DFT results

Within the study of a defect (r2SCAN, against HSE06's band edges), Zn on Bi's site in Bi2SiO5 in Cmc21 is found to have a ΔE_f of the defect at midgap under optimal growth conditions for its formation of 1.34 eV.